{"formula": "low-density amorphous InGaZnO4 (5.24 g/cm³)", "case": "O atom (of a hydroxyl; neighbours Zn at 2.00 Å (which has 4 O), Zn at 2.06 Å (4 O), Zn at 2.11 Å (4 O); H at 0.987 Å; 0.99 Å from the defect) at interstitial H (charge +1; as a hydroxyl; nearest metals Zn at 2.4 Å, Zn at 2.4 Å, Zn at 2.7 Å, In at 2.8 Å and Ga at 2.9 Å)", "xc": "r²SCAN ΔSCF", "remark": "a learned potential made the glass; includes a lasting rearrangement of the glass; without the cell's charged background, about 0.2 eV higher per unit of positive charge", "O 1s core-level binding energy shift relative to the O average in the defect-free film [eV]": 0.90}
{"formula": "amorphous HfO2/amorphous SiO2 heterostructure", "case": "O atom (bonded to 1 H at 0.97 Å and 3 Hf at 2.21 to 2.83 Å; bonded to the added H; 1.8 Å into the amorphous HfO2 from the interface) at an O vacancy with added H (charge +3; 0.9 Å into the amorphous HfO2 from the interface) in a stack", "xc": "HSE06 ΔSCF", "remark": "atoms' shifts narrowly missed their lab check; one small model of the interface; includes a wider rearrangement of the stack; atoms move off their sites; the passivant doesn't stay bonded at the defect", "O 1s BE shift vs. the same atom without the defect [eV]": 2.34}